Formula	Functional	Remark	Adatom binding energy relative to the free atom (negative = bound) [eV]
W_1 on Cu(111)	RPBE	the same calculation in r2SCAN+rVV10 missed its lab check on metal adatoms	-2.616
a single Mo adatom on Ru(0001) with Si in a quarter of its top layer	PBEsol	the same calculation in r2SCAN+rVV10 missed its lab check on metal adatoms; the added element's arrangement is assumed	-5.781